PBE+D3(BJ) run on WNbTe4 (#31), two-dimensional crystal, 2-layer stack finished: average nearest-neighbor distance ⟨d_NN⟩ = 2.761 Å, thickness between the outermost atoms = 10.94 Å, average spacing between adjacent layers = 6.722 Å
LDA run on fluorite CdF2 (Fm-3m), (110) surface, 7.5 Å film finished: average nearest-neighbor distance ⟨d_NN⟩ = 2.238 Å, film thickness (nucleus to nucleus) = 5.710 Å, shortest nearest-neighbor distance = 2.211 Å